crystal & space group & case & theory & remark & result \\
\hline
Li2MnF6 & P-31c, #163 & uniaxially strained by +4.5% along [0001] & MACE-MPA-0 (machine-learned potential) & - & strain energy 3.972 meV per atom; uniaxial stress σ (positive in tension) 2.443 GPa \\
ordered TiGe0.25Si1.75 & C2, #5 & uniaxially strained by +3% along [001] & r2SCAN & - & strain energy 10.20 meV per atom; uniaxial stress σ (positive in tension) 7.815 GPa \\
NbZrSi2O8 & I-4m2, #119 & +1.5% equibiaxial strain in (110) & PET-OMAD-S (machine-learned potential) & - & strain energy 4.515 meV per atom; direction-averaged in-plane stress σ_ip (positive for tension) 4.385 GPa \\
ordered PtPdGe0.5Si1.5 & Pm, #6 & -2.4% equibiaxial strain in (001) & PET-MAD-S 1.6 (machine-learned potential) & - & strain energy 13.79 meV per atom; direction-averaged in-plane stress σ_ip (positive for tension) -6.086 GPa \\
Sb3InSe2Te4 & - & 2D sheet, uniaxially strained in-plane by +1.5%, normal to a shortest lattice vector, remaining dimensions unchanged & PBE & - & strain energy 1.028 meV per atom; uniaxial membrane stress (negative in compression) 0.711 N/m \\
Ba2SnTiO6 & Amm2, #38 & uniaxially strained by +1.5% along [010] & PBEsol & - & strain energy 1.902 meV per atom; uniaxial stress σ (positive in tension) 3.185 GPa \\
cubic CeO2 & - & +3% shear, axes [110] and [001] & r2SCAN & - & strain energy 2.122 meV per atom; shear stress 1.677 GPa \\
zinc-blende CdS & F-43m & -0.75% biaxial strain in the (111) plane & PET-MAD-S 1.6+D3(BJ) (machine-learned potential) & - & strain energy 0.651 meV per atom; direction-averaged in-plane stress σ_ip (positive for tension) -0.613 GPa \\
CdZn5O6 & Cm & -3% biaxial strain in the (010) plane & CHGNet 0.3.0+D3(BJ) (machine-learned potential) & - & strain energy 8.973 meV per atom; direction-averaged in-plane stress σ_ip (positive for tension) -3.596 GPa \\
HfSSe & P3m1, #156 & +0.5% equibiaxial strain in (0001) & PBE+D3(BJ) & - & strain energy 0.489 meV per atom; direction-averaged in-plane stress σ_ip (positive for tension) 0.761 GPa \\
GeSSe & - & 2D sheet, uniaxial strain ε_yy = +2.4%, y in-plane and ⊥ shortest lattice vector & PW91 & - & strain energy 3.557 meV per atom; uniaxial membrane stress (negative in compression) 1.367 N/m \\
GeSi2O6 & C2, #5 & -0.75% equibiaxial strain in (001) & PBE & - & strain energy 0.581 meV per atom; direction-averaged in-plane stress σ_ip (positive for tension) -0.578 GPa \\
Ga5AlN6 & Cm, #8 & -3% equibiaxial strain in (001) & GFN1-xTB (tight binding) & - & strain energy 13.15 meV per atom; direction-averaged in-plane stress σ_ip (positive for tension) -5.631 GPa \\
Sn4S5Se3 & P3m1 & +2.4% biaxial strain in the (0001) plane & MACE-MPA-0+D3(BJ) (machine-learned potential) & - & strain energy 11.47 meV per atom; direction-averaged in-plane stress σ_ip (positive for tension) 3.075 GPa \\
Fe3Co2 & Fmmm & -2% biaxial strain in the (100) plane & MEAM (force field) & - & strain energy 4.888 meV per atom; direction-averaged in-plane stress σ_ip (positive for tension) -3.145 GPa \\
ordered WSe1.5Te0.5 & P-3m1, #164 & +3.6% shear, axes [1-100] and [11-20] & rVV10 & - & strain energy 5.835 meV per atom; shear stress 2.291 GPa \\
Zn6S2Se3Te & P3m1, #156 & +1.5% shear, axes [0001] and [1-100] & Stillinger-Weber (force field) & - & strain energy 0.484 meV per atom; shear stress 0.436 GPa \\
ordered BaHf0.5Zr0.5O3 & Fm-3m, #225 & +0.5% equibiaxial strain in (001) & PET-OMat-S (machine-learned potential) & - & strain energy 0.772 meV per atom; direction-averaged in-plane stress σ_ip (positive for tension) 1.627 GPa \\
NiCu5 & C2/m, #12 & -2% equibiaxial strain in (001) & PET-OMAD-S (machine-learned potential) & - & strain energy 9.403 meV per atom; direction-averaged in-plane stress σ_ip (positive for tension) -7.199 GPa \\
HfWO5 & Pm & +1% biaxial strain in the (001) plane & PET-OMAD-S (machine-learned potential) & - & strain energy 2.635 meV per atom; direction-averaged in-plane stress σ_ip (positive for tension) 3.052 GPa \\
CdHgSTe & Pmm2 & +1% biaxial strain in the (001) plane, other dimensions held & PET-MAD-S 1.6 (machine-learned potential) & - & strain energy 1.874 meV per atom; direction-averaged in-plane stress σ_ip (positive for tension) 0.970 GPa \\
CoFe & Cmmm, #65 & -3% equibiaxial strain in (001) & PBEsol & doubtful & strain energy 29.85 meV per atom \\
ordered Zr0.5Ti0.5N & R-3m, #166 & +3% equibiaxial strain in (0001) & PET-OMAD-S (machine-learned potential) & - & strain energy 22.40 meV per atom; direction-averaged in-plane stress σ_ip (positive for tension) 11.13 GPa \\
MgLu2S4 thiospinel & - & +3.6% (001) biaxial strain, out-of-plane dimension fixed & PBEsol & doubtful & strain energy 26.19 meV per atom \\